First-principles data

r2SCAN+rVV10 gives an unsupported 5-cation-layer (111) slab cleaved from ferroelectric o-Hf0.5Zr0.5O2 (Pca21) (polar c axis, alternating Hf and Zr planes, 1×2 supercell, 1 OH⁻ adsorbed on the positive surface and 1 H⁺ on the negative surface per 91 Å² cell) (remark: not checked against measurements; sensitive to the arrangement of H; the k-mesh can miss a band edge) an electron affinity (EA) based on the bulk conduction band edge, on the face with positive polarisation charge of 2.08 eV and a bulk-referenced electron affinity (negative polarization face) of 2.79 eV.
r2SCAN+rVV10 gives a free-standing (111) film of 5 cation layers cut from polar orthorhombic (Pca21) HfO2 (polar axis c, in-plane lattice relaxed, with areas as cut, bare) (remark: not checked against measurements; the k-mesh can miss a band edge) an electron affinity (EA) based on the bulk conduction band edge, on the face with positive polarisation charge of 1.20 eV and a bulk-referenced electron affinity (negative polarization face) of 3.60 eV.
HSE06 on r2SCAN+rVV10 geometries predicts that a slab model of the monoclinic ZrO2 (111) surface (P21/c, free-standing, 2 cation layers) (surface oxygen replaced by fluorine (2 F per O), 4 O exchanged per side per 49 Å²) (remark: not checked against measurements; the k-mesh can miss a band edge) has an EA (bulk band edge, mean of both faces) of 5.68 eV.